DFT results

Q: What does PBEsol give for HfTaNb2N4 (P3m1, no. 156) (P3m1 atomic arrangement with 10% mixed pairs) (remark: doubtful: the average over energy may be far from the value at the Fermi level itself, and can even change the other way)?
A: The electronic density of states near the Fermi level (within about 0.4 eV) is 0.262 states/eV per atom.

Q: What does PBE give for Ge3N2P2 (Pm, no. 6) ((001) plane strained biaxially by +2%, remaining dimensions unchanged)?
A: The electronic density of states near the Fermi level (within about 0.4 eV) is 0.146 states/eV per atom and the average in-plane stress (σ_xx + σ_yy)/2 (tensile > 0) is 3.788 GPa.